Simulation summary

Crystal & System & Method & Remark & Result \\
\hline
amorphous In-Ga mixed oxide with a molar In-to-Ga ratio of 1:1 & O atom (bonded to 2 In and 2 Ga at 1.86 to 2.31 Å), defect-free, quenched sample 2 & LAK on r2SCAN geometries & such values missed their lab check; a learned potential made the glass & ¹⁷O QCC (C_Q) 2.54 MHz \\
a-InGaZnO (In:Ga:Zn = 3:1:2) & O atom (bonded to 2 In and 2 Zn; 3.53 Å from the defect) at an O vacancy holding one H (charge +1; as H on metal; the missing O was bonded to 3 In; nearest metals In at 2.0 Å, In at 2.3 Å, In at 2.5 Å, Zn at 3.6 Å and In at 3.7 Å) & LAK on r2SCAN geometries & such values missed their lab check; a learned potential made the glass & ¹⁷O QCC (C_Q) 0.49 MHz \\
non-crystalline InGaZnO$_4$ & O atom (bonded to 1 Ga and 2 Zn; to 1 Ga and 3 Zn without the defect; 2.71 Å from the defect) at an O vacancy (charge 0; the missing O was bonded to 1 In, 1 Ga and 1 Zn; nearest metals In at 1.6 Å, Ga at 1.7 Å, Zn at 2.2 Å, Zn at 3.0 Å and Ga at 3.6 Å) & HSE06 on r2SCAN geometries & such values missed their lab check; a learned potential made the glass & ¹⁷O QCC (C_Q) 3.54 MHz \\
a-InGaZnO (In:Ga:Zn = 1:2:1) & O atom (bonded to 3 Ga and 1 Zn at 1.84 to 2.27 Å), defect-free, quenched sample 3 & HSE06 on r2SCAN geometries & such values missed their lab check; a learned potential made the glass & ¹⁷O QCC (C_Q) 4.27 MHz \\
a-InGaZnO (In:Ga:Zn = 1:4:1) & O atom (bonded to 3 Ga; 3.80 Å from the defect) at interstitial H (charge -1; as a hydroxyl; nearest metals Ga at 2.4 Å, In at 2.4 Å, Ga at 2.6 Å, Ga at 2.7 Å and Ga at 3.3 Å) & LAK on r2SCAN geometries & such values missed their lab check; a learned potential made the glass; metals trap two of the electrons, and in HSE06 such forms are almost never as stable as charge +1; includes a lasting rearrangement of the glass & ¹⁷O QCC (C_Q) 4.27 MHz \\
a-InGaZnO (In:Ga:Zn = 10:1:1) & O atom (bonded to 2 In and 2 Ga; 3.97 Å from the defect) at interstitial H (charge -1; as H on metal; nearest metals In at 1.9 Å, In at 2.2 Å, In at 2.6 Å, In at 3.2 Å and In at 3.3 Å) & HSE06 on r2SCAN geometries & such values missed their lab check; a learned potential made the glass; usually not the lowest form at this charge & ¹⁷O QCC (C_Q) 1.77 MHz \\
a-InGaZnO (In:Ga:Zn = 4:2:3) & O atom (bonded to 3 In and 1 Zn at 2.10 to 2.25 Å), defect-free, quenched sample 3 & r2SCAN & such values missed their lab check; a learned potential made the glass & ¹⁷O QCC (C_Q) 2.71 MHz; asymmetry parameter η of the electric field gradient tensor 0.52 \\
amorphous In-Ga mixed oxide with a molar In-to-Ga ratio of 3:1 & O atom (bonded to 3 In and 1 Ga at 1.93 to 2.30 Å), defect-free, quenched sample 1 & HSE06 on r2SCAN geometries & such values missed their lab check; a learned potential made the glass & ¹⁷O QCC (C_Q) 2.64 MHz \\
a-InGaZnO (In:Ga:Zn = 2:1:3) & O atom (bonded to 3 In and 1 Zn; 3.03 Å from the defect) at an O vacancy holding two H (charge 0; as two H on metals; the missing O was bonded to 1 In and 2 Zn; nearest metals Zn at 2.2 Å, In at 2.2 Å, Zn at 2.4 Å, In at 2.9 Å and Zn at 3.2 Å) & LAK on r2SCAN geometries & such values missed their lab check; a learned potential made the glass & ¹⁷O QCC (C_Q) 2.38 MHz \\
amorphous In-Ga-Zn oxide (In:Ga:Zn = 1:1:2) & O atom (bonded to 2 In and 2 Zn; 3.17 Å from the defect) at an O vacancy (charge 0; the missing O was bonded to 2 In and 2 Zn; nearest metals Zn at 1.7 Å, In at 1.7 Å, In at 2.3 Å, Zn at 3.0 Å and Ga at 3.5 Å) & HSE06 on r2SCAN geometries & such values missed their lab check; a learned potential made the glass; the structure isn't a minimum in HSE06 & ¹⁷O QCC (C_Q) -2.39 MHz \\
amorphous In-Ga-Zn oxide (In:Ga:Zn = 2:1:2) & O atom (bonded to 1 In and 2 Zn at 1.90 to 2.06 Å), defect-free, quenched sample 4 & HSE06 on r2SCAN geometries & such values missed their lab check; a learned potential made the glass & ¹⁷O QCC (C_Q) 4.09 MHz \\
amorphous Ga-Zn mixed oxide with a molar Ga-to-Zn ratio of 1:1 & O atom (bonded to 1 Ga and 3 Zn; 3.61 Å from the defect) at an O vacancy (charge +2; the missing O was bonded to 1 Ga and 2 Zn; nearest metals Ga at 1.8 Å, Zn at 2.1 Å, Zn at 2.2 Å, Ga at 3.2 Å and Zn at 3.5 Å) & r2SCAN & such values missed their lab check; a learned potential made the glass & ¹⁷O QCC (C_Q) 3.45 MHz; asymmetry parameter η of the electric field gradient tensor 0.60 \\
amorphous In-Zn oxide (In:Zn = 1:1) & O atom (bonded to 3 In; 1.60 Å from the defect) at an O vacancy holding two H (charge +2; as one H on metal and a hydroxyl; the missing O was bonded to 2 In and 1 Zn; nearest metals Zn at 1.9 Å, In at 2.0 Å, In at 2.3 Å, In at 3.2 Å and In at 3.4 Å) & LAK on r2SCAN geometries & such values missed their lab check; a learned potential made the glass & ¹⁷O QCC (C_Q) 3.76 MHz \\
a-InGaZnO (In:Ga:Zn = 2:2:1) & O atom (bonded to 3 Ga at 1.81 to 1.90 Å), defect-free, quenched sample 2 & r2SCAN & such values missed their lab check; a learned potential made the glass & ¹⁷O QCC (C_Q) 5.85 MHz; asymmetry parameter η of the electric field gradient tensor 0.30 \\
a-InGaZnO (In:Ga:Zn = 1:1:4) & O atom (bonded to 1 In and 3 Zn at 1.96 to 2.28 Å), defect-free, quenched sample 2 & HSE06 on r2SCAN geometries & such values missed their lab check; a learned potential made the glass & ¹⁷O QCC (C_Q) 4.27 MHz \\
a-InGaZnO (In:Ga:Zn = 1:3:2) & O atom (bonded to 1 In, 2 Ga and 1 Zn at 1.91 to 2.34 Å), defect-free, quenched sample 4 & HSE06 on r2SCAN geometries & such values missed their lab check; a learned potential made the glass; the sign means little, as η is near 1 & ¹⁷O QCC (C_Q) -2.06 MHz \\
amorphous In-Zn mixed oxide with a molar In-to-Zn ratio of 5:1 & O atom (bonded to 4 In; 3.72 Å from the defect) at an O vacancy (charge 0; the missing O was bonded to 3 In; nearest metals In at 1.9 Å, In at 2.5 Å, In at 2.5 Å, In at 3.1 Å and In at 3.3 Å) & HSE06 on r2SCAN geometries & such values missed their lab check; a learned potential made the glass; it may ionize in a larger cell & ¹⁷O QCC (C_Q) 2.22 MHz \\
amorphous Ga-Zn mixed oxide with a molar Ga-to-Zn ratio of 1:2 & O atom (bonded to 1 Ga and 2 Zn at 1.83 to 2.01 Å), defect-free, quenched sample 2 & LAK on r2SCAN geometries & such values missed their lab check; a learned potential made the glass & ¹⁷O QCC (C_Q) 3.70 MHz \\
amorphous Ga2O3 & O atom (bonded to 3 Ga; 2.58 Å from the defect) at an O vacancy (charge 0; the missing O was bonded to 3 Ga; nearest metals Ga at 1.4 Å, Ga at 1.5 Å, Ga at 2.3 Å, Ga at 3.2 Å and Ga at 3.6 Å) & HSE06 on r2SCAN geometries & such values missed their lab check; a learned potential made the glass & ¹⁷O QCC (C_Q) 5.86 MHz \\
amorphous In-Ga mixed oxide with a molar In-to-Ga ratio of 1:5 & O atom (bonded to 1 In and 2 Ga at 1.84 to 2.11 Å), defect-free, quenched sample 1 & r2SCAN & such values missed their lab check; a learned potential made the glass & ¹⁷O QCC (C_Q) 5.60 MHz; asymmetry parameter η of the electric field gradient tensor 0.26 \\
a-InGaZnO (In:Ga:Zn = 5:1:6) & O atom (bonded to 1 In, 1 Ga and 2 Zn; 2.74 Å from the defect) at an O vacancy holding one H (charge +1; as H on metal; the missing O was bonded to 2 In and 2 Zn; nearest metals Zn at 1.9 Å, In at 2.0 Å, In at 2.2 Å, Zn at 2.4 Å and Zn at 3.0 Å) & r2SCAN & such values missed their lab check; a learned potential made the glass; the sign means little, as η is near 1 & ¹⁷O QCC (C_Q) -2.40 MHz; asymmetry parameter η of the electric field gradient tensor 0.97 \\
a-InGaZnO (In:Ga:Zn = 5:1:3) & O atom (bonded to 2 In, 1 Ga and 1 Zn; 2.69 Å from the defect) at interstitial H (charge -1; as H on metal; nearest metals Zn at 1.7 Å, In at 2.0 Å, In at 3.0 Å, Zn at 3.1 Å and In at 3.5 Å) & r2SCAN & such values missed their lab check; a learned potential made the glass; usually not the lowest form at this charge; the sign means little, as η is near 1 & ¹⁷O QCC (C_Q) 2.37 MHz; asymmetry parameter η of the electric field gradient tensor 0.94 \\
a-InGaZnO (In:Ga:Zn = 2:1:1) & O atom (bonded to 2 In and 1 Zn at 1.90 to 2.13 Å), defect-free, quenched sample 3 & r2SCAN with semicore states & such values missed their lab check; a learned potential made the glass & ¹⁷O QCC (C_Q) 5.37 MHz \\
non-crystalline In$_2$O$_3$ & O atom (bonded to 3 In; 3.48 Å from the defect) at interstitial H (charge +1; as a hydroxyl; nearest metals In at 2.6 Å, In at 2.6 Å, In at 2.8 Å, In at 2.8 Å and In at 3.5 Å) & HSE06 on r2SCAN geometries & such values missed their lab check; a learned potential made the glass & ¹⁷O QCC (C_Q) 5.21 MHz \\
amorphous In-Zn mixed oxide with a molar In-to-Zn ratio of 1:5 & O atom (bonded to 2 In and 1 Zn; to 3 In and 1 Zn without the defect; 2.91 Å from the defect) at an O vacancy (charge +2; the missing O was bonded to 3 In and 2 Zn; nearest metals In at 2.5 Å, In at 2.5 Å, Zn at 2.5 Å, In at 2.6 Å and Zn at 2.7 Å) & r2SCAN & such values missed their lab check; a learned potential made the glass; the sign means little, as η is near 1 & ¹⁷O QCC (C_Q) -4.74 MHz; asymmetry parameter η of the electric field gradient tensor 0.90 \\